Crystal	Space group	Case	Theory	Remark	Result
amorphous SiO2 slab bearing 4.1 OH per square nanometer of surface	-	band of the Si-O stretch of OH bonded to Si (mixed with the bend of OH bonded to Si; motion of the slab's own bonds; the higher in wavenumber of 2 such; one mode per cell) at the reacting site after the step O-H* + SiMe3(OEt) → O-SiMe2(OEt)* + CH4, in-plane cell area of 1.5 nm²	r2SCAN+rVV10	such values missed their lab check in r2SCAN+rVV10; one small patch, and a learned potential made the glass; the product may have lower forms	harmonic frequency ω 1001 cm^-1
pristine molybdenum (110) substrate	-	C atom (in C4H12N2Ti; bonded to 3 H and N; C-N 1.44 Å) of the adsorbed product of the step Ti(NMe2)3* → Ti(NMe2)2* + NMe2* (earlier: Ti(NMe2)4 dissociates at its bond to NMe2), surface coverage 0.89 nm⁻²	RPBE ΔSCF on r2SCAN+rVV10 geometries	its lab check passed, but had no case like this; the product may have lower forms; the hole is probably overscreened in this small cell	C 1s core-level binding energy (CLBE, Fermi-level reference, aligned to one measured peak) 285.61 eV
intermediate in the Ir(SiCl3)(CO)3 + HCl channel of the gas-phase IrCl(CO)3 + SiHCl3 reaction	-	2S+1 = 1, sole reacting bonds present: Ir–Cl (reactant side), Ir–Si (product side)	PBE0-D3(BJ)//ωB97X-D3(BJ)	not checked against measurements	enthalpy relative to the separated reactants at 298 K -75.8 kJ mol⁻¹
CH2 adsorbed on Rh(111) precovered with 2.5 Me-amd per nm²	-	1.57 nm² cell, Me-amd: N,N'-dimethylacetamidinate	rev-vdW-DF2	-	nearest surface Rh distance from adsorbate C 2.02 Å; nearest surface Rh distance from adsorbate H 1.87 Å; max. C-H bond length (adsorbate) 1.18 Å
4H-SiC	-	Pd substitutional on Si (Pd_{Si}), 4H polytype, charge +1, spin 1/2, on the hexagonal site of Si, about C3v symmetry, nucleus: Si with 4 C at 1.86 to 1.88 Å, 1.86 Å from the atom with the most spin, mean of 3 alike	DD-PBE0 on HSE06 geometries	-	N↑ − N↓ in the atom's Voronoi cell 0.009 electrons
bare anatase TiO2(101)	-	Al atom (in CH3Al; bonded to C, and to 3 O of the surface) of the adsorbed product of the step AlMe2* → AlMe* + Me* (earlier: AlMe3 monomer dissociates at its bond to Me), coverage 0.86 per nm²	r2SCAN ΔSCF on r2SCAN+rVV10 geometries	its lab check passed, but had no case like this; its calibration, in a metal, may not carry over; the product may have lower forms	Al 2p3/2 BE (vs. E_vac of the adsorbate-free surface, one-point calibration to experiment) 79.21 eV
SiO2 on Si(001) (model 3)	-	O atom (bonded to 2 Si at 1.61 to 1.62 Å with an angle of 156°; 4.1 Å from the defect's centre; 0.3 Å into the amorphous SiO2 from the interface) at a Si vacancy with added 3 H (charge +1; 3.3 Å into the Si from the interface) in a stack	HSE06 ΔSCF	atoms' shifts narrowly missed their lab check; one small model of the interface	O 1s core-level shift with respect to the mean binding energy in the interior of a-SiO2 without the defect -0.75 eV
zero-bias junction of FE HfO2(001) (Pca2_1) with Ti-terminated TiN(111) on both sides	-	8 cation planes thick, rock-salt TiN strained to fit the film, abrupt single-domain model, polarization counted from cubic fluorite, with 1/2 O added and 1/2 H added for each outermost cation at its top interface, at the top electrode	PBEsol with a finer k-mesh on r2SCAN+rVV10 geometries	the same calculation in r2SCAN+rVV10 missed its lab check; includes any change in the interface's bonding	Φ_n(P away from electrode) − Φ_n(P toward electrode) -0.07 eV
wurtzite AlN	-	H–Hf defect pair (H_{i}–Hf_{Al}), charge 0, atom: Hf with 1 H at 1.85 Å and 4 N at 2.04 to 2.11 Å, part of the defect	PBEsol ΔSCF on r2SCAN geometries	such values missed their lab check, which had only other elements; the frozen core may make Hf's shifts 10 to 20% too large	Hf 4f BE shift referenced to the hafnium-on-aluminum defect with charge +1 -0.87 eV
fourth transition state in the aqueous cleavage of the Si-N bond of Si(CH3)(NH2)2-NHSiH3 (a cluster model of SiCN) by HF with H3PO4	-	3 further explicit waters, etchant at 1 mol/L, its parts already together, associative path; at this point: Si-N breaks	B3LYP-D4/C-PCM	-	distance between the central Si and the leaving N 2.662 Å; imaginary-mode frequency ν_i (magnitude) 97 cm^-1
HfB2	P6/mmm	Ti dissolved, chemical-potential range limited by precipitation of the pure elements or by vacancies forming spontaneously, without other compounds as competing phases	optB86b-vdW on r2SCAN geometries	not checked against measurements; may not be converged with the cell's size; this route is in doubt	activation energy for interstitial diffusion at equilibrium under Hf-rich conditions, referenced to the most stable site 12.73 eV; activation energy for interstitial diffusion at equilibrium under B-rich conditions, referenced to the most stable site 15.85 eV
ordered Mg0.5Zn0.5O	Pmc2_1	Rh substitutional on Mg (Rh_{Mg}), ordered alloy	DD-RSH-CAM	-	nearest-neighbour distance d_NN of Rh (neighbour: O), charge 0 2.12 Å; off-center distance of the Rh dopant, charge state 0 0.01 Å; nearest-neighbour distance d_NN of Rh (neighbour: O), charge -1 2.23 Å; off-center distance of the Rh dopant, charge state -1 0.38 Å
ordered Hf0.5Zr0.5O2	Pc	Y–La defect pair (Y_{Zr}–La_{Hf}), polar orthorhombic phase, Hf and Zr in alternate (001) planes, charge -1, spin 1/2, about C1 symmetry, nucleus: Y with 7 O at 2.16 to 2.37 Å, part of the defect, 6.97 Å from the atom with the most spin	r2SCAN on HSE06 geometries	this charge is never the stable one; the defect's images may have set the spin's place	N↑ − N↓ in the atom's Voronoi cell 0.000 electrons
wurtzite GaN	P63mc	S on N's site next to a vacancy of Ga, charge -2, Cs symmetry, atom: the defect's S, with 3 Ga as neighbours	r2SCAN	-	on-site force constant along the stiffest axis (all other atoms fixed) 16.2 eV/Å²; on-site IFC (intermediate axis, other atoms fixed) 15.7 eV/Å²; lowest eigenvalue of the single-atom Hessian (all other atoms frozen) 10.1 eV/Å²
wurtzite-phase Al0.67Sc0.33N(0001) layer between two tungsten (110) contacts held at the same potential	-	8 cation planes thick, ordered alloy with zigzag chains of the rarer cation, bcc W strained to fit the film, abrupt single-domain model, with 1/3 N added for each outermost cation at its top interface	r2SCAN+rVV10	not checked against measurements	shift in the average of the top and bottom electron barriers on switching the polarization from down to up -0.08 eV; excess energy of the P↑ state over the P↓ state -0.79 J/m2; top electrode (TE) bias at which neither polarisation direction is energetically favoured (first-order approximation) 0.36 V
initially bare Al(111), then modified (added O: 1.2 per nm²)	-	recoil ejection of Al from the surface, kick along the outward normal to the Al atom, which has 9 Al-Al and 1 Al-O bonds to the surface and lies 0.76 Å below the highest atom, 0.83 nm² cell at 0 K	r2SCAN molecular dynamics	this method missed its lab check on differences between elements' cohesive energies; from the kinematics of one elastic head-on hit from behind, so not a sputtering threshold	minimum incident He ion energy to reach the recoil threshold 11.3 eV; minimum incident Ne ion energy to reach the recoil threshold 5.20 eV; minimum incident Ar ion energy to reach the recoil threshold 5.29 eV; minimum incident Kr ion energy to reach the recoil threshold 6.90 eV; minimum incident Xe ion energy to reach the recoil threshold 8.99 eV; lowest primary electron energy able to impart the threshold recoil 59.1 keV
pre-reactive complex for gas-phase ligand exchange between Ti(CH3)Cl3 and AlI3 to form TiCl3I and Al(CH3)I2	-	singlet spin state	ωB97X-D3(BJ)	-	aluminum–carbon distance for the bond that the reaction forms 4.13 Å; Mayer bond index of the Al-C bond that the reaction creates 0.00
zinc-blende InP	F-43m	Cr substitutional on In (Cr_{In}), M_tot = 3 μ_B at q = 0, M_tot = 4 μ_B at q = -1	DD-r2SCAN	such values missed their lab check	energy released on relaxing charge state 0 from the equilibrium geometry of charge state -1 to its own 0.19 eV; Huang–Rhys factor in charge state 0, starting from the geometry of charge state -1 13; accepting-mode phonon energy ħΩ for charge state 0, along the 0/-1 configuration coordinate 13 meV; energy released on relaxing charge state -1 from the equilibrium geometry of charge state 0 to its own 0.18 eV; Huang–Rhys factor in charge state -1, starting from the geometry of charge state 0 13; accepting-mode phonon energy ħΩ for charge state -1, along the 0/-1 configuration coordinate 13 meV
O vacancy near the o-Hf0.5Zr0.5O2(100)/a-Al2O3 interface	-	0.8 Å into the orthorhombic Hf0.5Zr0.5O2 from interface 1, at a site bonded to 1 Al + 1 Hf + 1 Zr	HSE06	one site in one model; shallow levels aren't counted	stable charge state with the Fermi level at the VBM of orthorhombic Hf0.5Zr0.5O2 2 e; most stable charge state for E_F at the conduction band minimum of orthorhombic Hf0.5Zr0.5O2 0.00 e
In-terminated InP(001)/HfO2 heterostructure	-	interstitial H (charge +1; at the interface; nearest its centre are H at 0.0 Å, O at 1.0 Å and In at 2.6 Å) in a stack	PBEsol on HSE06 geometries	atoms' shifts narrowly missed their lab check; one small model of the interface	defect-induced initial-state P 2p core-level shift for one atom 3.0 Å from the defect center 0.14 eV; defect-induced initial-state O 1s core-level shift for one atom 3.2 Å from the defect center 0.21 eV; defect-induced initial-state In 3d core-level shift for one atom 3.2 Å from the defect center 0.14 eV; defect-induced initial-state O 1s core-level shift for one atom 3.3 Å from the defect center 0.33 eV; defect-induced initial-state O 1s core-level shift for one atom 3.6 Å from the defect center 0.19 eV; defect-induced initial-state In 3d binding-energy shift averaged over 2 atoms 3.7 Å from the defect center 0.17 eV
In-Ga-Zn oxide (amorphous, 1:3:6 metal atomic ratio)	-	Zn atom (bonded to 3 O; to 4 O without the defect; 1.70 Å from the defect) at an O vacancy with one H 2.3 Å away (charge -1; as H on metal; the missing O was bonded to 1 Ga and 3 Zn; the metals nearest to the vacant site are Ga at 1.5 Å, Zn at 1.7 Å, Zn at 1.7 Å, Zn at 2.6 Å and In at 3.4 Å)	LAK on r2SCAN geometries	such values missed their lab check; a learned potential made the glass; metals trap two of the electrons, and in HSE06 such forms are almost never as stable as charge +1	C_Q(⁶⁷Zn) 13.3 MHz
bare TiN(100) slab	-	one impact of a neutral 50 eV Ar atom, incident at 75° from the normal, on a line that passes 1.24 Å from N at the top and 1.97 Å from Ti 0.2 Å below the top, slab at 0 K	r2SCAN molecular dynamics	one trajectory, not a mean	maximum depth d_max of Ar below the topmost host atom (negative above it) -1.74 Å; closest approach d_min of the incident particle to any N atom 1.91 Å; closest approach d_min of the incident particle to any Ti atom 2.35 Å; largest recoil energy imparted to any one titanium atom of the target 0.80 eV; largest recoil energy imparted to any one nitrogen atom of the target 2.16 eV
Ga–N bond cleavage in Ga(OH)F(H2O)-NHGa(OH)2(H2O) (a cluster model of GaN) by OH⁻ in aqueous solution	-	hydrolysis reaction, 3 additional explicit waters, etchant concentration 1 mol/L	LC-ωPBE-D3(BJ)/SMD//B3LYP-D4	this method missed its lab check; the metal has fewer neighbors than in many solids, so may react far more easily than its film; the metal may hold too few waters; ωB97M-V's barriers on metals are below measured ones; forms with a further bridge, which can be much lower, were left out	ΔG‡(25 °C, largest rise from reactants or any earlier minimum) 58.2 kJ mol⁻¹; log10 of the Eyring rate constant per bond (s⁻¹) at 25 °C and 1 M etchant 2.6
amorphous GaZnO_x (Ga/Zn = 5/1)	-	O atom (bonded to 1 Ga and 2 Zn; to 2 Ga and 2 Zn without the defect; 2.20 Å from the defect) at an O vacancy holding two H (charge 0; as two H on metals; the missing O was bonded to 2 Ga and 1 Zn; nearest metals Ga at 1.7 Å, Ga at 1.9 Å, Zn at 2.0 Å, Ga at 3.0 Å and Ga at 3.2 Å)	LAK on r2SCAN geometries	such values missed their lab check; a learned potential made the glass	NQCC C_Q for ¹⁷O 4.11 MHz
IrOCp adsorbed on Ir(100)	-	-	RPBE//rev-vdW-DF2	the same calculation in rev-vdW-DF2 missed its lab check; an adsorbate's ring lies on the surface, and has nearly left its metal; some starts fell apart, so it may be short-lived	E_form using solid Ir and CH4, H2O and H2 gases as references 6.44 eV
(001)-oriented ferroelectric KNbO3 film (P4mm) sandwiched between short-circuited ruthenium-terminated RuAl(001) electrodes	-	16 cation planes thick, NbO2 bottom and KO top terminations, RuAl electrodes in the CsCl structure coherently strained to the film, atomically sharp monodomain model	r2SCAN+rVV10	not checked against measurements; the electrode is strained by up to 5.8%	excess energy of the P↑ state over the P↓ state 0.08 J/m2
Zr	P63/mmc	Re migration by the vacancy mechanism, on Zr's site, paired with a vacancy of Zr	optB86b-vdW on r2SCAN geometries	the same calculation in r2SCAN missed its lab check on differences between solutes	activation energy of diffusion with equilibrium vacancies 2.90 eV; Q at fixed vacancy concentration 0.73 eV
HfSiO4	I41/amd	B on Si's site next to Y on Hf's site, in its lowest form at each charge	r2SCAN	the pair may not be bound; not checked against measurements	lowest of the three principal elastic dipole components, charge -2, Fermi level pinned to the VBM (positive = lattice dilation) 2.4 eV; second-largest principal value of the elastic dipole tensor P_ij at q = -2 with the Fermi level at the valence band edge (positive sign for expansion) 5.7 eV; elastic dipole tensor, max. principal value (q = -2, E_F at VBM, > 0 for expansion) 5.9 eV
O transport along the coincidence interface of Mo(110) with TaN(0001) of WC type, N-terminated	-	domain-matched at 15:14 surface unit cells, 0.4° twist, TaN carrying strains of 1.4% and -0.7%	RPBE	the same calculation in r2SCAN missed its lab check; an idealized interface	relative energy of substitutional O, referenced to the most stable O state there 0.62 eV
N substituting for O near the a-HfO2/a-In3GaZn2O8 interface	-	distance to interface 1 = 0.5 Å, in a-In3GaZn2O8, nearest neighbors 1 × Ga, 1 × Hf, 1 × Zn	r2SCAN	one site in one model; the glass itself may hold the carrier; includes a wider rearrangement of the stack; the same calculation in HSE06 missed its lab check	(0/-1) charge transition level above the a-In3GaZn2O8 VBM 1.00 eV
bilayer GaSe-type Ga2SeTe, AbbA BccB stacking, top layer flipped relative to the bottom one so that Te faces Te, top layer Te-Ga-Ga-Se from the bottom	-	anion positions in capital letters, lowest atomic plane first	rev-vdW-DF2	not checked against measurements	electrostatic potential step Δφ across the slab (vacuum above minus below) -37.5 mV; rigid-layer shear mode frequency 13.0 cm^-1; interlayer breathing mode frequency in the rigid-layer approximation 22.8 cm^-1; atom-averaged electrostatic potential of the upper layer minus that of the lower layer -38.7 mV
gas-phase protolysis Cu(dmap)2 + H2O2 → Cu(dmap)(OOH) + Hdmap	-	Hdmap: 1-dimethylamino-2-propanol, dmap: 1-dimethylamino-2-propoxide	ωB97M-V//ωB97X-D3(BJ)	this method missed its lab check on transition metals' reaction enthalpies	ΔH_rxn at 298 K 66.4 kJ mol⁻¹; ΔG of reaction at 100 °C and 1 bar 48.3 kJ mol⁻¹; ΔG of reaction at 200 °C and 1 bar 43.6 kJ mol⁻¹; ΔG of reaction at 300 °C and 1 bar 38.9 kJ mol⁻¹; ΔG of reaction at 400 °C and 1 bar 34.2 kJ mol⁻¹